Compound  Symmetry  System  Functional  Remark  Result
zinc-blende SiC  -  Br replacing C, q = +1, defect density 1×10²⁰ cm⁻³, without phonon-carrier scattering  HSE06 (partly with r2SCAN force constants) + T-matrix and Boltzmann transport  the same calculation in r2SCAN missed its lab check on dopants that give free carriers; the defect's scattering is probably a little low; may not be converged in the phonon mesh; from a small supercell, whose images affect the defect strongly  lattice thermal conductivity at 300 K with a boundary scattering length of 20 nm 29.5 W m-1 K-1; lattice thermal conductivity at 300 K with a boundary scattering length of 100 nm 61.6 W m-1 K-1; lattice thermal conductivity at 300 K with a boundary scattering length of 1000 nm 96.1 W m-1 K-1
gaseous GaMe2(dmp)  -  name: (3-dimethylaminopropyl)dimethylgallium  G0W0@ωB97X-D3(BJ)//ωB97X-D3(BJ)  not checked against measurements  IE of occupied level 20, numbered from the top with degenerate levels merged 23.7 eV; IE of occupied level 21, numbered from the top with degenerate levels merged 23.9 eV; IE of occupied level 22, numbered from the top with degenerate levels merged 23.9 eV; IE of occupied level 23, numbered from the top with degenerate levels merged 24.0 eV; IE of occupied level 24, numbered from the top with degenerate levels merged 24.8 eV; IE of occupied level 25, numbered from the top with degenerate levels merged 29.4 eV
O vacancy with added Cl near the Al2SiO5/GaN(0001) interface  -  Ga-face (0001) GaN/a-Al2SiO5 interface 1, 0.8 Å into the Al2SiO5  HISS  one site in one model; not checked against measurements  energy gain on capture of a free Cl atom (positive if bound) without change of the charge state +1 3.71 eV; BE w.r.t. free Cl atom (positive = bound, E_F at GaN CB edge) 2.94 eV
Ru(0001), with a quarter layer of O in hcp hollows (2×2)  -  N atom (bonded to H and 2 C, and to Ru of the surface; donating an H bond to O) of intact adsorbed HNEt2, coverage 0.99 per nm²  r2SCAN ΔSCF on r2SCAN+rVV10 geometries  not checked against measurements  core-level N 1s binding-energy shift (relative to N bonded to H and 2 C in gaseous HNEt2, after adding the adsorbate-free surface's work function) 0.02 eV; initial-state part of the N 1s shift (relative to N bonded to H and 2 C in gaseous HNEt2, after adding the adsorbate-free surface's work function) 2.79 eV; final-state (screening) part of the N 1s shift (relative to N bonded to H and 2 C in gaseous HNEt2, after adding the adsorbate-free surface's work function) -2.77 eV
ferroelectric orthorhombic HfO2  -  Re replacing Hf  r2SCAN with HSE06 band edges  spin-orbit coupling matters here, and is left out; less sure for a partly filled d or f shell; an unsure finite-size correction; the host's gap may be too narrow  (-5/-3) CTL above the VBM 5.08 eV; (-5/-3) CTL below the CBM 1.00 eV
Mg at the Ir(111)/TiN(111) coincidence interface with Ti-terminated TiN  -  substituting at the Ir site of greatest compression, areal density one solute per 1.02 nm², 16:13 cell matching, rotation angle 13.9°, TiN in-plane strains of 0.8% and 0.8%  r2SCAN  not checked against measurements; an idealized interface, with no sites tried inside the TiN  segregation energy from substitutional solution in bulk iridium (negative when the solute is bound) 0.05 eV
HfZrO4  No. 7  Al replacing Hf neighboring an interstitial H atom, polar orthorhombic phase, Hf and Zr in alternate (001) planes, charge -1, spin 1/2, about C1 symmetry, nucleus: Al with 6 O at 1.88 to 2.04 Å, part of the defect, 3.96 Å from the atom with the most spin  PBEsol on HSE06 geometries  this charge is never the stable one  quadrupole coupling constant C_Q(²⁷Al) 3.18 MHz; net unpaired spin inside the atomic Voronoi polyhedron 0.000 electrons
ZnF2(110) surface  -  reaction Zn(DME)* + 2 F* → Zn vacancy + ZnF2(DME)(g) (DME = 1,2-dimethoxyethane) at a top Zn atom (originally bonded to 5 F), 1.65 nm² supercell  RPBE//r2SCAN+rVV10  not checked against measurements  etch product desorption energy 1.61 eV
single nickel atom on the (111) face of platinum  -  -  PBEsol  the same calculation in r2SCAN+rVV10 missed its lab check on metal adatoms  adatom adsorption energy E_ads (gas-phase atom as zero, negative if bound) -4.393 eV
alpha-cristobalite SiO2 (101) surface carrying 4.9 × 10¹⁴ single silanols/cm²  -  band of the C-C stretch of CH bonded to two C and Mg (mixed with the bend of CH bonded to two C and Mg; the higher in wavenumber of 2 such; 2 modes per cell) at the reacting site after the step O-SiMe3* + MgCp2 → O-Mg(C5H5)* + Si(C5H5)Me3 (earlier: SiMe3(NMe2) binds at O-H and loses NMe2 as HNMe2), 1.6 nm² surface cell  PBEsol  not checked against measurements; the product may have lower forms  IR intensity per cell with the field normal to the surface 0.1 km/mol
H-terminated Si(100)-(2×1) with one H per dimer atom  -  reaction Si-H* + Ge2H6 → Si-GeH3* + GeH4 (ligand exchange on a hydrogen-ended surface; GeH3 = germyl), cell area 1.18 nm²  HSE06-D3(BJ)//r2SCAN+rVV10 with a ωB97M-V cluster correction  not checked against measurements  E(TS) − E(adsorbed reactants) 2.76 eV; transition-state energy relative to the separated reactants 2.25 eV; reverse barrier from the adsorbed products 1.34 eV; maximum rise in energy from any state to a later one on the full reaction and desorption profile 2.76 eV
TiSi2  No. 63  vacancy-mediated Re diffusion, substituting for Ti, with an Ti vacancy partner, cell setting a < c < b  PBEsol on r2SCAN geometries  not checked against measurements  solute–vacancy binding energy (positive = attractive) 0.38 eV
Nb  Im-3m  in shear on (112) along [11-1], other stresses relaxed  r2SCAN  -  bond length d of the most stretched Nb–Nb pair at a shear strain of 0% 2.861 Å; bond length d of the most stretched Nb–Nb pair at a shear strain of 1.4% 2.888 Å; bond length d of the most stretched Nb–Nb pair at a shear strain of 3.5% 2.926 Å
polar orthorhombic ZrO2 (space group 29) with cation-site La at 12.5% and compensating O vacancies on 3.12% of the O sublattice  -  in-plane cell vectors of the polar phase's (001) plane scaled by 0% biaxial strain, own orientation of lowest energy, one special quasi-random Zr28La4O62 cell  r2SCAN+rVV10  the best-oriented polar phase is strongly distorted  ECN of La 7.4; mean bond length around La 2.430 Å; ECN of Zr 6.5; mean bond length around Zr 2.146 Å; ECN of O 3.3; mean bond length around O 2.162 Å
atomic hydrogen adsorbed on the Si-terminated (111) surface of NiSi2 with 8.7 preadsorbed chlorine atoms per nm²  -  supercell area of 1.15 nm²  r2SCAN+rVV10//rev-vdW-DF2  the same calculation in rev-vdW-DF2 missed its lab check on clean surfaces; the surface itself rearranges  energy of formation from H2(g) -0.14 eV; change in adsorbate binding energy from the clean surface (positive = weakened, negative = strengthened) 0.28 eV
cubic SrTiO3 (Pm-3m) with F on 1.23% of the O sites (6.2×10²⁰ cm⁻³)  -  periodic array of neutral dopants, at the undoped r2SCAN lattice, no spin-orbit coupling  r2SCAN  not checked against measurements; forms that distort the whole host were lower  Fermi energy E_F above the conduction-band minimum (CBM) 0.110 eV